Calculated properties

- MgO, Ti on the Mg site next to a vacancy on the Mg sublattice, q = -1, S = 1/2, approximate Cs symmetry: DD-PBE0 on HSE06 geometries net spin on all the Mg atoms 0.01 electrons, net spin on all the O atoms 0.09 electrons, net spin on all the Ti atoms 0.90 electrons